Compound, Symmetry, Theory, Remark, Highest optical phonon frequency at Γ [cm-1]
ordered Sn0.125Si0.875, Cm, GFN1-xTB (tight binding), without LO-TO splitting, 469
ZnPtSr, P-6m2, DFT-PBEsol, without LO-TO splitting, 202